First-principles data

Ca3LuNP2 (Immm) by r2SCAN -> compression modulus 75 GPa